Computed values

ordered Zn0.75Cd0.25Te0.5Se0.5 [Cmm2] | DFT (LDA) (remark: doubtful: it includes the strain energy of another functional's geometry) | mixing energy relative to Zn3CdTe4 and Zn3CdSe4 in the P-43m structure: 21.51 meV/atom